With BEEF-vdW, we obtain for the (10-11) facet of Y4Rh2Au (R-3m, #166) (4.1 Å film) (remark: doubtful: it includes the strain energy of another functional's geometry) a surface energy σ of 1.1 J m⁻².
Calculations on the (010) facet of KTlO (C2/m, #12) (7.2 Å film) with PBEsol+D3(BJ) (remark: doubtful: it includes the strain energy of another functional's geometry) yield a surface energy σ of 0.6 J m⁻².
Calculations on the (11-20) surface of FeCo2Ni (R3m) (7.4 Å film) with DFT (r2SCAN) yield a surface energy σ of 2.5 J m⁻².
Calculations on the (100) facet of Sc2Se2Te (Immm, #71) (3.9 Å film) with hybrid DFT (HSE06) yield a surface energy σ of 0.6 J m⁻².
With AM05, we obtain for the (11-20) facet of MgTi2C (R-3m, #166) (4.6 Å film) (remark: doubtful: it includes the strain energy of another functional's geometry) a surface energy σ of 2.3 J m⁻².
Calculations on the (100) facet of Rb2AgNbS4 (Fddd, #70) (5.8 Å film) with PET-OMat-S (machine-learned potential) yield a surface energy σ of 0.8 J m⁻².
Calculations on the (11-20) facet of FeCo6Pd (P3m1, #156) (6.3 Å film) with HSE12 (remark: doubtful: it includes the strain energy of another functional's geometry) yield a surface energy σ of 1.4 J m⁻².
Calculations on the (100) facet of Sc3Mo4 (I4/mmm, #139) (4.8 Å film) with AM05 (remark: doubtful: it includes the strain energy of another functional's geometry) yield a surface energy σ of 2.3 J m⁻².
Calculations on the (001) surface of LuVO3 (Pnma) (7.7 Å film) with hybrid DFT (HSE06) (remark: doubtful: it includes the strain energy of another functional's geometry) yield a surface energy σ of 1.6 J m⁻².
With r2SCAN+D3(BJ)-ATM, we obtain for the (010) facet of SrBiO2Br (P21/m, #11) (8.5 Å film) a surface energy σ of 0.6 J m⁻².
With BEEF-vdW, we obtain for the (100) facet of FePd6Zn5 (C2/m, #12) (19.6 Å film) (remark: doubtful: it includes the strain energy of another functional's geometry) a surface energy σ of 1.1 J m⁻².
With DFT (r2SCAN), we obtain for the (101) facet of Ta4WMn5 (P4/mmm, #123) (11.8 Å film) a surface energy σ of 3.7 J m⁻².
With CHGNet 0.3.0 (machine-learned potential), we obtain for the (010) facet of double perovskite Ca2NiWO6 (8.3 Å film) a surface energy σ of 1.0 J m⁻².
Calculations on the (010) facet of gallium orthoniobate (P2/c, #13) (5.6 Å film) with SevenNet-l3i5 (machine-learned potential) (remark: doubtful: the cells may differ in a second way, such as a distortion that only some of them made, so their differences needn't come from the stated change) yield a surface energy σ of 0.4 J m⁻².
With DFT (PBEsol), we obtain for the (010) surface of IrCo5 (Cm) (3.8 Å film) a surface energy σ of 3.0 J m⁻².
With DFT (PBEsol), we obtain for the (001) surface of YScIr (Pnma) (8.6 Å film) a surface energy σ of 1.2 J m⁻².
Calculations on the (100) facet of Rb4KF5 (I4/mmm, #139) (7.9 Å film) with GAM (remark: doubtful: it includes the strain energy of another functional's geometry) yield a surface energy σ of 0.4 J m⁻².
Calculations on the (100) facet of Ti5MoCu2 (I4/mmm, #139) (8.9 Å film) with PET-MAD-S 1.6 (machine-learned potential) yield a surface energy σ of 2.1 J m⁻².
With MACE-MPA-0 (machine-learned potential), we obtain for the (010) facet of Sr2Zn3O5 (Immm, #71) (6.3 Å film) a surface energy σ of 0.7 J m⁻².
With vdW-DF, we obtain for the (110) surface of MgLaCuZn (F-43m) (7.3 Å film) (remark: doubtful: it includes the strain energy of another functional's geometry) a surface energy σ of 1.1 J m⁻².
With hybrid DFT (HSE06), we obtain for the (100) facet of Ba2Au (I4/mcm, #140) (3.9 Å film) (remark: doubtful: it includes the strain energy of another functional's geometry) a surface energy σ of 0.4 J m⁻².
With BLYP, we obtain for the (010) surface of Ca3Al2Si2 (Immm) (11.1 Å film) (remark: doubtful: it includes the strain energy of another functional's geometry) a surface energy σ of 0.8 J m⁻².
With N12, we obtain for the (010) facet of CaMg5Se6 (C2/m, #12) (11.7 Å film) (remark: doubtful: it includes the strain energy of another functional's geometry) a surface energy σ of 0.8 J m⁻².
Calculations on the (11-20) facet of Li4BaBi2 (R-3m, #166) (12.1 Å film) with DFT (r2SCAN) yield a surface energy σ of 0.6 J m⁻².